According to r²SCAN+U, tetragonal Mo(SO4)S (P4/nmm, no. 129) has a net moment of 0.00 μB per atom.